DFT results

At the HSE06 level, BaPt2B2 (I4/mmm, tetragonal) (remark: doubtful: it includes the strain energy of another functional's geometry) shows a formation energy per atom of -0.4 eV/atom.